First-principles data

formula; system; method; remark; vacuum-level shift on going from the negatively to the positively polarised face [eV]
a free-standing (111) film of 5 cation layers cut from polar orthorhombic (Pca21) HfO2; polar axis c, with 2 × (OH⁻ added on the positive face and H⁺ added on the negative face) per 45 Å² cell; PBEsol on r2SCAN+rVV10 geometries; "not checked against measurements; sensitive to the arrangement of H"; 0.06
substrate-free Hf0.5Zr0.5O2 film with a thickness of 6 cation layers, cut parallel to the (001) plane of the polar Pca21 crystal; polar axis: c, cation order: alternating Hf/Zr planes, NH3 uptake per face: 1 per 26 Å² cell, face labels: by as-cut polarization; HSE06 on r2SCAN+rVV10 geometries; "not checked against measurements; the film left that phase as it relaxed, and what it became depends on the search; sensitive to the arrangement of H"; 0.01
substrate-free ZrO2 film with a thickness of 5 cation layers, cut parallel to the (111) plane of the polar Pca21 crystal; polar axis ∥ c, double-sided H2O adsorption at 3 per 46 Å² per face; LDA on r2SCAN+rVV10 geometries; "not checked against measurements; sensitive to the arrangement of H"; -1.60